Simulation summary

With GGA-PBEsol, we obtain for tetragonal LaMnSiN [P4/nmm] a density of states within about 0.2 eV of the Fermi level of 0.427 states/eV per atom, a spin polarisation near the Fermi level of 23.38 %, a shear modulus (Hill average) of 64.88 GPa, a Young's modulus (Hill average) of 170.1 GPa, an elastic constant C11 of 193.9 GPa and an elastic constant C12 of 137.8 GPa.
Calculations on Sc2Si4O11 [P-1] (+1.6% uniaxial strain along [100], other dimensions held) with LDA (remark: doubtful) yield a hole mass (harmonic mean over directions) of 5.774 m_e.
Calculations on VAlO3 [P63/mmc] (spins 90° spiral) with LDA yield a magnetic moment of 0.00 μB per atom.
With HSE12+SOC, we obtain for monoclinic Ta5V3N6 [C2/m] a calculated band gap of 0.00 eV.
Calculations on Sc3Au4 [I4/mmm] with BLYP (remark: doubtful: it includes the strain energy of another functional's geometry) yield a formation energy of -0.75 eV per atom.
With r²SCAN, we obtain for LiZrRhPb [F-43m] a bulk modulus of 124 GPa.
With HSE, we obtain for Ti6Bi2P [P-62m] (remark: doubtful: it includes the strain energy of another functional's geometry) a formation energy of -0.58 eV per atom.
With SevenNet-0 (machine-learned potential), we obtain for tetragonal Tl2Li2SeTe [P4mm] a shear modulus (Hill average) of 5.01 GPa, a Young's modulus (Hill average) of 14.18 GPa, an elastic constant C11 of 39.63 GPa, an elastic constant C12 of 16.34 GPa, an elastic constant C13 of 25.77 GPa and an elastic constant C33 of 39.31 GPa.
Calculations on MgPbSn2Se4 [P2/m] (+3.6% shear strain between [100] and [010]) with LDA yield an energy relative to the unstrained cell of 3.144 meV/atom and a shear stress of 1.107 GPa.
With GGA-PBEsol, we obtain for orthorhombic MnFePdNi5 [Amm2] a density of states within about 0.2 eV of the Fermi level of 0.718 states/eV per atom, a spin polarisation near the Fermi level of -38.04 %, a shear modulus (Hill average) of 103.1 GPa, a Young's modulus (Hill average) of 266.2 GPa, a largest spin moment on one atom of 3.316 μB and a Poisson's ratio (Hill average) of 0.291.
Calculations on Si7C [Pm] (at 5 GPa) with r²SCAN yield a density of states within about 0.2 eV of the Fermi level of 0.058 states/eV per atom.
With GGA-PBEsol, we obtain for tetragonal Hf3SnO8 [P-4m2] a volume of 11.0 Å³ per atom.